Calculated properties

* single Ru adatom on one layer of pseudomorphic Zn on Cu(100): transition-state theory on r²SCAN+rVV10 (remark: not checked against measurements; a lower site may have been missed; the adatom is metastable, as it's lower once it enters or rearranges the surface; the adatom is partly embedded, or the surface buckles under it; functionals disagree on its spin; the added element's arrangement is assumed) rate per path of hopping in the easiest direction (25 °C) 79 s⁻¹, rate per path of hopping in the easiest direction (100 °C) 11000 s⁻¹, rate per path of hopping in the easiest direction (250 °C) 3e+06 s⁻¹, rate per path of hopping in the easiest direction (400 °C) 6.8e+07 s⁻¹